| Formula | Space group | Functional | Remark | ΔH_f [eV atom⁻¹] |
|---|---|---|---|---|
| tetragonal GaBiAg2S4 | I-4 | DFT (PBEsol) | - | -0.33 |
| tetragonal Al2PdHf | P4/mmm | HSE06 hybrid DFT | - | -0.67 |
| LiCuAl2SeTe3 | P1 | PET-MAD-S 1.6 (machine-learned potential) | - | -0.73 |
| monoclinic Pd10TaHf | C2/m | r2SCAN meta-GGA | - | -0.53 |
| monoclinic InAl2Ti6N3 | C2/m | SevenNet-0 (machine-learned potential) | - | -1.21 |
| monoclinic Y2SeS2 | C2/m | r2SCAN meta-GGA | - | -2.36 |
| orthorhombic AlZn2PdY | Imm2 | DFT (PBEsol) | - | -0.55 |
| orthorhombic Mo2SiGe3 | Amm2 | WC | - | -0.30 |
| trigonal In4P3As | P3m1 | r2SCAN meta-GGA | - | -0.37 |
| tetragonal Cd2CaAs2 | I4/mmm | DFT (PBEsol) | - | -0.42 |
| monoclinic In3AuBa2 | Cm | MS-PBEl | doubtful: it includes the strain energy of another functional's geometry | -0.59 |
| SrPdAl3 | I4mm | vdW-DF3-opt1 | - | -0.57 |
| tetragonal Ti5MoN6 | P4/mmm | PET-OMat-S (machine-learned potential) | - | -1.51 |
| In3Ga4NAs6 | Cm | PET-OMat-S (machine-learned potential) | - | -0.21 |
| IrCuGa4 | I422 | DFT (PBEsol) | - | -0.25 |
| orthorhombic Al2GaScN4 | Pmm2 | DFT (PBEsol) | - | -1.26 |
| cubic Mn2CrSi | Fm-3m | DFT (PBEsol) | - | -0.40 |
| WCrSi2C4 | P3m1 | r2SCAN meta-GGA | - | 0.12 |
| LuGaTe3 | Cmc21 | r2SCAN+rVV10 | - | -0.94 |
| tetragonal RuTi4 | I4/m | vdW-DF-cx | - | -0.33 |
| orthorhombic In2Ag3NiAu2 | C222 | vdW-DF-cx | - | -0.03 |
| RbKAu2C4 | I4/mmm | TM | - | 0.27 |
| orthorhombic AuRb2Cs2I2Br | Cmmm | WC | - | -1.48 |
| sulvanite-type copper vanadium telluride | - | PET-OMAD-S (machine-learned potential) | - | -0.17 |